Simulation summary

compound & space group & case & method & remark & result \\
\hline
diamond cubic Si & Fd$\bar{3}$m & Au–B defect pair (Au$_{\mathrm{Si}}$–B$_{\mathrm{Si}}$), charge +1, spin 1/2, about C3v symmetry, nucleus: Si with 4 Si at 2.35 to 2.38 Å, 7.92 Å from the atom with the most spin, mean of 3 alike & PBEsol on HSE06 geometries & sensitive to the k-mesh & integrated spin magnetization in the atom's Voronoi volume 0.009 electrons \\
gas-phase reaction InI3 + HF → InFI2 + HI & - & - & ωB97M(2)//PBE0-D3(BJ) & not checked against measurements & ΔH_298K for the reaction 84.5 kJ/mol \\
C DB backed by three Si atoms near the interface of SiO$_2$ with the polar faces of 4H-SiC, interface model 2 & - & C-face (000$\bar{1}$) 4H-SiC under study at interface 2 with SiO$_2$, defect depth 0.9 Å in the 4H-SiC & DFT-HSE06 & one site in one model; one charge is only metastable; this method failed its lab check & vertical transition level for charge +1 to 0 above the VBM of 4H-SiC 0.17 eV; E(q = 0, geometry of q = +1) − E(q = 0, relaxed geometry) 0.42 eV; mass-weighted displacement ΔQ between charge states +1 and 0 1.0 amu^½ Å \\
one Cl atom replacing one O atom in amorphous In-Ga-Zn oxide (In:Ga:Zn atomic ratio 1:1:2) & - & O position with first-shell Zn at 1.97, 2.07 Å and In at 2.13, 2.29 Å in the undefected host, E$_F$ at the CB minimum, (1/2)Cl$_2$ and (1/2)O$_2$ as energy references & HISS & a learned potential made the glass; not checked against measurements; one site in one model; includes a lasting rearrangement of the glass & formation energy in charge state -1 4.05 eV \\
single Cs atom on freestanding monolayer 1H-MoS$_2$ with a V_Mo defect & - & at the site where it adsorbs & r²SCAN+rVV10 & - & QTAIM charge of Cs 0.90 e; Hirshfeld-partitioned spin magnetization on Cs 0.00 μB; N↑ − N↓ 1 μB; shortest Cs-S distance 3.36 Å \\
amorphous SiO$_2$ surface bearing 4.1 OH groups per nm² & - & reaction [C2F3O2]* + Ru(tmm)(CO)3 → [C2F3O2]Ru(tmm)(CO)2* + CO (Ru(tmm)(CO)3 = tricarbonyl(trimethylenemethane)ruthenium) at a full inhibitor layer of CF3COOH (bound by CF3COOH + OH* → C2O2F3* + H2O; 3.4 per nm²), less one molecule per cell,, cell footprint 1.45 nm² & rev-vdW-DF2//r²SCAN+rVV10 & not checked against measurements; one patch of a glass that a learned potential made; the slab has a lower form & reaction energy with the products still adsorbed, referenced to the separated reactants 1.18 eV; ΔE$_r$ for non-interacting reactants going to non-interacting products 1.34 eV \\
amorphous In-Ga-Zn oxide (In:Ga:Zn = 2:1:1) & - & Zn atom (bonded to 4 O; 3.91 Å from the defect) at an O vacancy (charge +2; the missing O was bonded to 3 In and 1 Zn; nearest metals In at 2.2 Å, In at 2.6 Å, Zn at 2.7 Å, In at 2.7 Å and In at 3.3 Å) & LAK on r²SCAN geometries & such values missed their lab check; a learned potential made the glass; includes a lasting rearrangement of the glass & ⁶⁷Zn quadrupolar coupling constant C_Q 25.2 MHz \\
Si dangling-bond defect of the N_2O≡Si type near the interface of Si$_4$O$_5$N$_2$ on Si(001) & - & 4.1 Å into the amorphous Si4O5N2 from interface 1, total charge 0, reaction: Si-H + HF → Si-F + H2 & DFT-HSE06 & one path at one site in one model; an end point may not be fully relaxed; more than one step, with one saddle converged; not checked against measurements & transition state (TS) energy with the non-interacting neutral passivated defect and HF gas molecule as the reference 0.96 eV \\
α-Al$_2$O$_3$ & R$\bar{3}$c & substitutional Ce on the Al site (Ce$_{\mathrm{Al}}$), charge state +1, free-carrier scattering neglected, defect concentration 1 × 10²⁰ cm⁻³, T = 300 K, RTA & r²SCAN + T-matrix and Boltzmann transport & this method missed its lab check on dopants that give free carriers; the defect's scattering is probably a little low; may not be converged in the phonon mesh & frequency below which phonons contribute 50% of κ$_L$ 5.3 THz; phonon mean free path at 50% cumulative thermal conductivity 31 nm \\
helium–strontium neutral-atom pair in isolation & - & lowest-lying state found, taken as positive with the positive pole at Sr & scalar-relativistic r²SCAN & - & dipole moment μ at an interatomic distance of 0.7 Å 2.16 D; dipole moment μ at an interatomic distance of 0.8 Å 2.71 D; dipole moment μ at an interatomic distance of 0.9 Å 2.94 D; dipole moment μ at an interatomic distance of 1 Å 2.75 D; dipole moment μ at an interatomic distance of 1.1 Å 2.24 D; dipole moment μ at an interatomic distance of 1.2 Å 1.54 D \\
bare Mo(110) & - & reaction MoO2Cl2 → MoOCl2* + O* (dissociative adsorption), 1.12 nm² cell & rev-vdW-DF2//r²SCAN+rVV10 & not checked against measurements; other bonds change too & reaction energy relative to the separated reactants -4.96 eV \\
LaPd & Cmcm & r²SCAN meta-GGA geometry, axes labelled b, c, a from longest to shortest & DFT-HSE06 & - & ρ₀λ product along a (constant mean free path approximation) 13.6 ×10⁻¹⁶ Ω m²; b-axis ρ₀λ figure of merit in the constant-mean-free-path approximation 17.9 ×10⁻¹⁶ Ω m²; ρ₀λ product along c (constant mean free path approximation) 9.67 ×10⁻¹⁶ Ω m²; product of bulk resistivity and electron mean free path ρ$_{0λ}$ (constant λ, conductivity averaged over directions) 12.9 ×10⁻¹⁶ Ω m² \\
monoclinic HfO$_2$ & - & N–N defect pair (N$_{\mathrm{i}}$–N$_{\mathrm{i}}$), charge -1, spin 1/2, about Ci symmetry, nucleus: O with 4 Hf at 2.15 to 2.26 Å, 4.54 Å from the atom with the most spin, mean of 2 alike & r²SCAN on HSE06 geometries & in a test radical the isotropic part was over 25% off the all-electron value & ¹⁷O hyperfine coupling (A$_{xx}$ + A$_{yy}$ + A$_{zz}$)/3 -2.88 MHz; ¹⁷O anisotropic hfi parameter (A∥ − a)/2 -0.57 MHz \\
C & Fd-3m & in shear on (111) along [11-2], other stresses relaxed & RPBE & - & true (Cauchy) shear stress when sheared by 33.2% 85.4 GPa \\
gas-phase reaction SnH3(NHtBu) → SnH3(NH2) + Me2C=CH2 & - & - & transition-state theory on r²SCAN-D4//PBE0-D3(BJ) & not checked against measurements & decadic logarithm of k∞ in s⁻¹ at a temperature of 200 °C -14.7; decadic logarithm of k∞ in s⁻¹ at a temperature of 300 °C -9.8; decadic logarithm of k∞ in s⁻¹ at a temperature of 400 °C -6.3 \\
the gas-phase dissociative electron attachment e⁻ + ZnCpEt → ZnCp⁻ + C2H5 & - & - & PBE0-D3(BJ)//ωB97X-D3(BJ) & not checked against measurements & reaction threshold energy from thermochemistry at 0 K 0.91 eV \\